{"formula": "rhombohedral Sc₂O₃", "sg": "R3̄c", "case": "(0001) facet, 7.1 Å thick layer", "xc": "PBEsol", "calculated band gap [eV]": 4.8, "experimental value": "bulk Sc2O3 (Ia-3): band gap = 5.9 eV (single crystal)"}
{"formula": "Si₂Ge₂H", "case": "ultrathin sheet, outermost H replaced by F", "xc": "PBEsol", "mean distance to the nearest neighbour [Å]": 2.097, "height between the outermost atoms [Å]": 13.81, "distance from a replaced site to the nearest atom of the rest of the film [Å]": 1.619}
{"formula": "tetragonal ordered InP₀.₈As₀.₂", "sg": "I4̄m2", "case": "(100) facet, 8.5 Å thick layer", "xc": "r2SCAN", "remark": "doubtful: it includes the strain energy of another functional's geometry", "surface energy [J/m²]": 0.7}
{"formula": "CuBS2", "sg": "I-42d", "case": "neutral Cu vacancy, 32-atom cell, from the pure elements", "xc": "PBEsol", "formation energy [eV]": 0.6}
{"formula": "Ga5N2As3", "sg": "Cm", "case": "neutral As vacancy (site 1 of 2), 30-atom cell", "xc": "WC", "remark": "doubtful", "net spin moment of the cell [μB]": 0.086, "largest spin moment on one atom [μB]": 0.019}
{"formula": "Ga2AlP2As", "sg": "P3m1", "case": "neutral P vacancy (next to 1 Al and 3 Ga), 24-atom cell", "xc": "PBEsol", "remark": "doubtful: the moment doesn't fit the electron count, so bands are partly filled on this k-mesh", "net spin moment of the cell [μB]": 0.554, "largest spin moment on one atom [μB]": 0.048}
{"formula": "Ba2TiSnO6", "sg": "Pmm2", "case": "F substituting for O (site 5 of 5), 1 in 24", "xc": "r²SCAN+D3(BJ)", "net spin moment of the cell [μB]": 0.915, "largest spin moment on one atom [μB]": 0.223}
{"formula": "cubic Co₃IrC", "sg": "Pm3̄m", "xc": "PBE", "volume [Å³ per atom]": 11}
{"formula": "CaAl2Ge2", "sg": "P-3m1", "case": "Zn substituting for Al, 1 in 12", "xc": "PBE", "lattice constant a [Å]": 4.203, "lattice constant c [Å]": 7.200, "mean distance from the doped site to its 4 nearest neighbours [Å]": 2.602, "change in volume per atom [%]": -0.099}
{"formula": "tetragonal NaAlGe", "sg": "P4/nmm", "case": "(100) facet, 6.3 Å thick layer", "xc": "PET-MAD-S 1.6 (machine-learned potential)", "surface energy [J/m²]": 0.6}
{"formula": "cubic MnPtAs", "sg": "F4̄3m", "case": "(110) facet, 8.4 Å thick layer", "xc": "PBEsol", "work function [eV]": 4.6}
{"formula": "Fe2CoNiB4", "sg": "Pm", "case": "Ga substituting for Fe (site 2 of 2), 12.5% Ga", "xc": "PBEsol", "lattice constant a [Å]": 3.926, "lattice constant b [Å]": 3.004, "lattice constant c [Å]": 5.274, "mean distance from the doped site to its 7 nearest neighbours [Å]": 2.243, "change in volume per atom [%]": 1.530}
{"formula": "rutile VO₂", "sg": "P4₂/mnm", "case": "(100) facet, 4.5 Å thick layer", "xc": "PBEsol", "surface energy [J/m²]": 0.8}
{"formula": "monoclinic BiSb₃Te₆", "sg": "Pm", "case": "ultrathin sheet, 1 ML", "xc": "LDA", "electron effective mass [electron masses]": 0.09}
{"formula": "PbSn4Se5", "sg": "I4/mmm", "case": "(110) surface, 9.0 Å film", "xc": "PET-OMat-S (machine-learned potential)", "surface energy [J/m²]": 0.2}
{"formula": "rhombohedral AuInTe₂", "sg": "R3m", "case": "silicon-on-indium substitution (Si_In), 25% Si doping", "xc": "r2SCAN", "density of states within about 0.4 eV of the Fermi level [states/eV per atom]": 0.260}